{"formula": "FePd6V2", "sg": "Fmmm", "xc": "r2SCAN", "distance between the nearest vanadium and palladium atoms [Å]": 2.63, "distance between the nearest iron and palladium atoms [Å]": 2.67}
{"formula": "PdPt2Sc", "sg": "P4/mmm", "xc": "r2SCAN", "closest Pt–Pt contact distance [Å]": 2.81, "distance between the nearest scandium and palladium atoms [Å]": 2.81}